We ran HSE12s on AuPb [P21/m] (remark: doubtful) and found that its average v_F is 11.08 10⁵ m/s.